{"formula": "orthorhombic Cr2Au5Si", "sg": "Pbam", "xc": "PET-OMat-S (machine-learned potential)", "remark": "not the ground state", "heat of formation [eV per atom]": 0.1}
{"formula": "rhombohedral Zr2Ti2CN3", "sg": "R3m", "case": "uniaxial [0001] strain of +2.4%", "xc": "CHGNet 0.3.0 (machine-learned potential)", "strain energy [meV atom⁻¹]": 3.082, "uniaxial stress σ (positive in tension) [GPa]": 3.778}
{"formula": "tetragonal BaPt3B", "sg": "P4mm", "xc": "PET-OMat-S (machine-learned potential)", "Voigt–Reuss–Hill shear modulus [GPa]": 43.02, "Hill Young's modulus E_H [GPa]": 116.5, "C11 [GPa]": 171.3, "C12 [GPa]": 130.0, "C13 [GPa]": 101.8, "C33 [GPa]": 185.3}
{"formula": "orthorhombic Cd2Pb2SSe2Te", "sg": "Amm2", "xc": "PET-OMat-S (machine-learned potential)", "average volume per atom [Å³ per atom]": 33}
{"formula": "MgAlInHfO6", "sg": "R3", "xc": "PBEsol", "computed lowest direct bandgap [eV]": 3.615}
{"formula": "hexagonal manganese carbodiimide", "sg": "P6_3/mmc", "xc": "r2SCAN", "remark": "not the ground state", "C44 [GPa]": 10.67, "highest spin moment of any atom [μ_B]": 4.413, "Poisson's ratio ν_H in the Hill approximation": 0.372}
{"formula": "tetragonal CsRbReO4", "sg": "I-4", "xc": "r²SCAN+rVV10", "highest spin moment of any atom [μ_B]": 0.603}
{"formula": "hexagonal sodium aluminate", "sg": "P6_3/mmc", "xc": "HSE06", "average volume per atom [Å³ per atom]": 11}